## 3C-SiC, Cr_{Si} defect, neutral, 2 unpaired electrons
r²SCAN + T-matrix and Boltzmann transport results
remark: this method missed its lab check; leaves out scattering by the defect's spin or reorientation; may not be converged in the phonon mesh
lattice heat conductivity for 1 × 10¹⁷ defects per cubic centimetre at 300 K: 504 W m⁻¹ K⁻¹
phonon heat conductivity for 1 × 10¹⁸ defects per cubic centimetre at 300 K: 495 W m⁻¹ K⁻¹
κ_ph (T = 300 K, n_def = 1 × 10¹⁹ cm⁻³): 438 W m⁻¹ K⁻¹
k_ph (300 K, defect conc. 1e20 cm⁻³): 287 W m⁻¹ K⁻¹
phonon heat conductivity for 1 × 10²¹ defects per cubic centimeter at 300 K: 143 W m⁻¹ K⁻¹